DFT (r2SCAN) predicts that hexagonal InNdNi (No. 189) has a principal component of the electric field gradient at the indium site of -2.11 ×10²¹ V/m², an EFG asymmetry parameter η at the In site of 0.44, an In NQCC (absolute value) of 39.5 MHz and a maximum indium nuclear quadrupole resonance (NQR) frequency of 6.47 MHz.